crystal, space group, method, result
RaFe2AsP, I4mm, r2SCAN, in-plane strain for the best match to the Fe(001) substrate without symmetry breaking 1.1 %; area of the smallest cell lattice-matched to iron (001) to within 2% 16 Å²; misfit strain for the best simple lattice match to Fe(001) 1.1 %
Nd2Cr9O10, P-42m, r2SCAN, in-plane strain for the best match to the Fe(001) substrate without symmetry breaking 1.1 %; area of the smallest cell lattice-matched to iron (001) to within 2% 16 Å²; epitaxial strain on Fe(001) (best simple symmetry-preserving lattice match) 1.1 %; misfit strain for the best simple lattice match to Fe(001) 1.1 %